Q: What does vdW-DF2 give for a neutral Ni vacancy (V_{Ni}) (site 3 of 4) in TiNi9Zn2 (P4/mmm) (48-atom cell)?
A: The density of states N(E) averaged over approximately EF ± 0.4 eV is 1.084 states/eV per atom, the spin polarization around the Fermi energy is -21.96 %, the net magnetic moment of the simulation cell (spin only) is 7.832 Bohr magnetons and the largest local spin magnetic moment μ_spin is 0.390 Bohr magnetons.

Q: What does HSE06 hybrid DFT give for a neutral P vacancy (V_{P}) (site 2 of 5) in ordered In0.375Ga0.625P (Amm2) (32-atom cell) (remark: doubtful: the moment doesn't fit the electron count, so bands are partly filled on this k-mesh)?
A: The computed largest spacing between adjacent energy levels near the Fermi level is 0.785 eV, the computed occupied-unoccupied gap is 0.000 eV, the net magnetic moment of the simulation cell (spin only) is 0.750 Bohr magnetons and the largest local spin magnetic moment μ_spin is 0.085 Bohr magnetons.